First-principles data

HfF4 (100), ligand transfer F* + AlCl(CH3)2 → CH3* + AlFCl(CH3), which hands CH3 to a top Hf atom (originally bonded to 6 F), 1.52 nm² surface cell by ωB97M-V//r2SCAN+rVV10 (remark: r2SCAN+rVV10 missed its lab check on barriers; a higher saddle may lie on the way; a lower path may exist; the barrier may be largely the molecule's release from another site) -> activation barrier (from the adsorbed state) 1.21 eV, transition-state energy (relative to the separated reactants) -0.60 eV, reverse barrier (from the adsorbed products) 0.96 eV, overall barrier (largest rise from any state to a later one, desorption included) 2.12 eV
Si0.5Ge0.5(001)-(2×1) at the Si in-plane lattice parameter (ε = −2.0%), otherwise clean, reaction PH2* → PH* + H* (decomposition of an adsorbed fragment; the group's H moves to a surface Si atom that is two bonds from its site, and its P atom bonds to a surface Ge atom that is two bonds from its site) at the two atoms of one dimer (Si-PH2 and Si-H), 2.36 nm² surface cell by RPBE//r2SCAN+rVV10 (remark: not checked against measurements; a state with two lone dangling bonds may have a lower, spin-polarized form; one random arrangement of the alloy; the reference surface relaxed to a lower form) -> reaction energy 0.54 eV
clean Cu(111) surface, reaction Hf(NEtMe)4 → C12H31HfN4* + H* (by C-H scission; Hf(NEtMe)4 = tetrakis(ethylmethylamido)hafnium) at a full inhibitor layer of acetic acid (bound by AcOH → C2H3O2* + ½ H2; 6.7 per nm²), less one molecule per cell,, 1.48 nm² surface unit cell, gas-phase pressure of 10 Pa by transition-state theory on r2SCAN+rVV10 (remark: not checked against measurements; a product has no bond to the surface, and might desorb; an unconfirmed saddle; assumes that the H is carried off; the inhibitors move aside, over an unknown barrier; with estimated vibrations) -> log10 of the net rate per site in s⁻¹, ignoring competing reactions (150 °C) -10.4, log10 of the net rate per site in s⁻¹, ignoring competing reactions (250 °C) -9.3, log10 of the net rate per site in s⁻¹, ignoring competing reactions (350 °C) -8.4
aqueous half-reaction [Co(HO2)(H2O2)(O2)(H2O)3] + e⁻ ⇌ [Co(HO2)3(H2O)3]⁻, ligand, in any protonation state: peroxide by PBE0-D3(BJ)/SMD//B3LYP-D4 with no outer waters and a literature proton hydration energy (remark: the same calculation in ωB97M-V/SMD missed its lab check; the method's mean absolute error on like measurements is 0.38 V; a ligand is largely a radical, so the oxidation state is only formal) -> standard reduction potential vs SHE 0.01 V
tungsten carbide (space group #187), free-standing (11-20) slab, 1.75 nm thick,, number of atomic layers N = 12 by PBEsol on rescaled r2SCAN geometries (remark: functionals differ widely on its moments) -> largest atomic magnetic moment 0.00 μB
elementary step SiClOC(CH3)(CHC(CH3)(O))* → SiOC(CH3)(CHC(CH3)(O))* + Cl* over the Si-terminated CoSi2(111) slab by r2SCAN+rVV10//rev-vdW-DF2 (remark: the same calculation in rev-vdW-DF2 missed its lab check) -> activation barrier from the adsorbed reactant 1.13 eV
non-crystalline In–Ga–Zn oxide with [In]:[Ga]:[Zn] = 3:1:2, Ga atom (bonded to 5 O; 2.38 Å from the defect) at interstitial H (charge -1; as a hydroxyl; nearest metals Zn at 2.3 Å, Ga at 2.4 Å, Zn at 2.7 Å, In at 2.8 Å and Ga at 2.8 Å) by r²SCAN (remark: such values missed their lab check; a learned potential made the glass; it may ionize in a larger cell; metals trap two of the electrons, and in HSE06 such forms are almost never as stable as charge +1; includes a lasting rearrangement of the glass) -> quadrupole coupling C_Q of ⁷¹Ga -19.6 MHz, field-gradient asymmetry η 0.24
elementary step Si2Cl6* → SiCl2SiCl3* + Cl* at the Ni/Si-terminated (111) surface of NiSi by harmonic transition-state theory on rev-vdW-DF2 (remark: this method missed its lab check on barriers) -> log10 of the forward rate constant in s⁻¹ (200 °C) 8.0, log10 of the forward rate constant in s⁻¹ (300 °C) 8.8, log10 of the forward rate constant in s⁻¹ (400 °C) 9.3, log10 of the backward rate constant in s⁻¹ (300 °C, per site at unit coverages) -5.3, log10 of the reaction probability per collision from the gas (300 °C) -3.9
gas-phase reaction ZnCl(OEt) → ZnCl(OH) + C2H4 by transition-state theory on CCSD(T)//PBE0-D3(BJ) (remark: not checked against measurements) -> log10 of the high-pressure rate constant in s⁻¹ (200 °C) -15.0, log10 of the high-pressure rate constant in s⁻¹ (300 °C) -10.0, log10 of the high-pressure rate constant in s⁻¹ (400 °C) -6.5
dissociative electron attachment to gas-phase SnClI2 yielding SnClI⁻ + I by B2GP-PLYP-D3(BJ)//ωB97X-D3(BJ) (remark: not checked against measurements) -> thermochemical threshold energy at 0 K -0.80 eV
an interstitial N2 molecule in amorphous In2O3, at a site beside a void where it rests at charge 0 as an N2 molecule, with N bonded to no metal, and N bonded to no metal, Fermi level at the conduction band minimum, against N2 gas by HISS (remark: a learned potential made the glass; not checked against measurements; without dispersion; one site in one model) -> formation energy (charge 0) 1.21 eV
gas-phase reaction Sn(dmae)2 → Sn(dmae) + dmae, dmae: 2-dimethylaminoethoxo by PBE0-D3(BJ) -> Sn-O distance to the leaving ligand in the reactant 2.059 Å, Sn-N distance to the leaving ligand in the reactant 2.500 Å, total Wiberg-Mayer bond order to the leaving ligand 0.92, Bader charge on the leaving ligand in the reactant -0.64 e, electronic dissociation energy to unrelaxed fragments 408 kJ/mol